* OH-terminated amorphous SiO2 (4.1 OH nm⁻²), C atom (in a molecule with no bond to the surface; bonded to H and 2 C) of intact adsorbed acetylacetone (enol), surface coverage 0.69 nm⁻²: PBEsol ΔSCF on r2SCAN+rVV10 geometries (remark: its lab check passed, but had no case like this; one small patch, and a learned potential made the glass; the surface is metastable, as it has a lower form) C 1s binding energy (referenced to the vacuum level of the adsorbate-free surface, calibrated to one measured line) 290.09 eV